With HSE06, we obtain for rhombohedral HgCdSe₂ (R3m) a theoretical band gap of 0.52 eV.
With mBJ, we obtain for rhombohedral OsCsF₆ (R3̄m) (on the lattice of FrOsF6) a net moment of 0.38 μB/atom.
With PBEsol, we obtain for ScNbMoGa (P4mm) a bulk modulus of 133 GPa.
Calculations on monoclinic Zn₃Mg₃S₂Se₂Te₂ (C2) with HSE06 yield a theoretical band gap of 2.36 eV.
Calculations on cubic MgPt₄Ba (F4̄3m) with HSE06 yield a density of states within about 0.2 eV of the Fermi level of 0.719 states/eV per atom, a shear modulus (Hill average) of 34.77 GPa, a Young's modulus (Hill average) of 96.01 GPa, an elastic constant C11 of 189.2 GPa, an elastic constant C12 of 106.4 GPa and an elastic constant C44 of 30.95 GPa.
Calculations on monoclinic MoTa₄Ti (C2/m) (+1.5% uniaxial strain along [100], other dimensions held) with PET-OMat-S (machine-learned potential) (remark: without LO-TO splitting) yield a top optical phonon of 219 cm-1.
Calculations on trigonal AlScN₂ (P3m1) (at 7.5 GPa) with GW (G0W0@HSE06) yield a theoretical smallest direct gap of 5.090 eV.
Calculations on cubic Ir₄YCa (F4̄3m) (+3% biaxial strain in the (001) plane) with HSE06 yield a density of states within about 0.2 eV of the Fermi level of 0.683 states/eV per atom, an energy relative to the unstrained cell of 25.41 meV/atom and a mean in-plane stress, positive in tension of 7.412 GPa.
Measurements on unstrained AlP (sphalerite, F-43m) find a band gap of 2.5 eV (298 K). With PBEsol+D3, we obtain for B3 AlP (+1% uniaxial strain along [110]) a theoretical band gap of 1.36 eV.
With AM05, we obtain for TiRhZn (P4mm) a density of states within about 0.2 eV of the Fermi level of 0.584 states/eV per atom.
Calculations on rhombohedral Nb₂Ta₃ (R3̄m) with PBEsol yield an energy of formation of -0.01 eV/atom.
With PBEsol+DMFT, we obtain for IrNiCu (P3m1) a largest lasting moment of a d shell in the paramagnet of 0.233 μB, a largest instantaneous moment of a d shell of 1.024 μB and a mass enhancement of the quasiparticles of 1.472.
With r²SCAN, we obtain for In2Te5 (I4/m) (-4.5% biaxial strain in the (001) plane, other dimensions held) an energy relative to the unstrained cell of 21.32 meV/atom and a mean in-plane stress, positive in tension of -2.543 GPa.
With HSE06, we obtain for Pd3CuNi2In6 (R-3) a theoretical band gap of 0.00 eV.
With N12, we obtain for hexagonal PtAu (P6̄m2) a volume of 20.1 Å³/atom.
Calculations on tetragonal Pb₄SSe₂Te (P4̄m2) with PBEsol yield an energy of formation of -0.23 eV/atom.
With HSE06, we obtain for monoclinic TaLuO₄ (P2/c) (+1.6% uniaxial strain along [010]) a theoretical smallest direct gap of 6.184 eV, an energy relative to the unstrained cell of 0.827 meV/atom and a uniaxial stress, positive in tension of 1.516 GPa.
Calculations on tetragonal In₄GeSb₂S (I4̄2m) with PET-MAD-S 1.6+D3(BJ) (machine-learned potential) yield an elastic constant C44 of 25.54 GPa, a Poisson's ratio (Hill average) of 0.329, a longitudinal speed of sound in a polycrystal of 3.679 km/s, a transverse speed of sound in a polycrystal of 1.859 km/s and an elastic Debye temperature of 198.1 K.
Calculations on orthorhombic ZnHgCdSe₃ (Pmm2) with PBEsol0 yield a theoretical band gap of 1.48 eV.
Calculations on rhombohedral InSc₂YN₄ (R3m) with PBEsol yield a shear modulus (Hill average) of 117.6 GPa, a Young's modulus (Hill average) of 292.9 GPa, an elastic constant C11 of 371.8 GPa, an elastic constant C12 of 110.7 GPa and an elastic constant C13 of 98.44 GPa.
Calculations on tetragonal BaNa₂S₂ (I4/mmm) with BEEF-vdW yield a hole mass (harmonic mean over directions) of 0.771 m_e, a shear modulus (Hill average) of 9.13 GPa, a Young's modulus (Hill average) of 25.17 GPa, an elastic constant C11 of 73.98 GPa and an elastic constant C12 of 10.37 GPa.
With TASK, we obtain for B7N4P3 (I-4m2) a mean electron mass of 0.78 m_e.
With MS-B86bl, we obtain for monoclinic Zr₄P₂Se₃S (Pm) (-0.75% uniaxial strain along [100]) (remark: doubtful) a density of states within about 0.2 eV of the Fermi level of 0.336 states/eV per atom.
With r2SCAN+D3(BJ)+SOC, we obtain for In2Al2SbAs3 (Cm) an energy of formation of -0.40 eV/atom.
Calculations on monoclinic ZnMgSeTe (Cc) with PET-OMat-S (machine-learned potential) yield a transverse speed of sound in a polycrystal of 2.074 km/s and an elastic Debye temperature of 226.3 K.
With r2SCAN+SOC, we obtain for hexagonal GaMo₂C (P6₃/mmc) (on the lattice of Hf2GaC) a density of states within about 0.2 eV of the Fermi level of 0.774 states/eV per atom.
Calculations on Hf4Si3Ge (Pmm2) with PBEsol yield a volume of 19.7 Å³/atom.
With r2SCAN+rVV10, we obtain for tetragonal BSi₂As (I4̄2d) (remark: doubtful: it includes the strain energy of another functional's geometry) an energy of formation of -0.10 eV/atom.
Calculations on tetragonal CdKRbO₂ (I4mm) with MACE-MPA-0 (machine-learned potential) yield a shear modulus (Hill average) of 10.83 GPa, a Young's modulus (Hill average) of 28.27 GPa, an elastic constant C11 of 32.89 GPa, an elastic constant C12 of 10.85 GPa, an elastic constant C13 of 18.91 GPa and an elastic constant C33 of 76.28 GPa.
Calculations on tetragonal ZnPdPtTi (I4̄m2) with PBEsol+DMFT yield a largest lasting moment of a d shell in the paramagnet of 0.168 μB, a largest instantaneous moment of a d shell of 1.616 μB and a mass enhancement of the quasiparticles of 1.137.
With r2SCAN+SOC, we obtain for CuGeAsTe (R3m) a density of states within about 0.2 eV of the Fermi level of 0.252 states/eV per atom and a mean Fermi velocity of 4.059 10⁵ m/s.
With PET-OMat-S (machine-learned potential), we obtain for Y3As2Bi (P-3m1) (+1.6% biaxial strain in the (0001) plane) a volume of 27.4 Å³/atom.